Calculated properties

Co2NiGa3 [P4/mmm], -1% biaxial strain in the (001) plane by OFR2 → near-Fermi-level density of states (DOS, window half-width ≈ 0.2 eV) 0.431 states/eV per atom, E_strained − E_unstrained 0.182 meV/atom, average in-plane stress (σxx + σyy)/2 (tensile > 0) -0.567 GPa
ScTiMn4 [F-43m, #216], spins up-up-down-down by WC → near-Fermi-level density of states (DOS, window half-width ≈ 0.2 eV) 1.487 states/eV per atom, maximum spin magnetic moment on a single atom 0.010 Bohr magnetons
MoIr3Al2 [P4/mmm, #123] by SCAN → near-Fermi-level density of states (DOS, window half-width ≈ 0.2 eV) 0.208 states/eV per atom
CoCu [Pmma, #51], at 20 GPa by DFT (PBEsol) → near-Fermi-level density of states (DOS, window half-width ≈ 0.2 eV) 0.921 states/eV per atom, mean carrier speed at the Fermi energy 2.723 10⁵ m/s, DOS spin polarization near EF -62.75 %, modulus of rigidity (Hill average) 91.87 GPa, Young's modulus (Voigt–Reuss–Hill average) 249.2 GPa, maximum spin magnetic moment on a single atom 1.549 Bohr magnetons